optB88-vdW//rev-vdW-DF2 predicts that the CH3C(C)C(CH3)O* + O* → CH3C(C)C(CH2)O* + OH* step on the (0001) surface of Ru (remark: the same calculation in rev-vdW-DF2 missed its lab check; the barrier may be too low, as DFT didn't follow the whole path) has a ΔE‡ from the separately adsorbed reactants of 1.28 eV.
RPBE//rev-vdW-DF2 gives the CH2C(O)CHC(CH)O* + O* → CH2C(O)CHC(C)O* + OH* step on the (111) surface of Mo a ΔE‡ from the separately adsorbed reactants of 1.11 eV.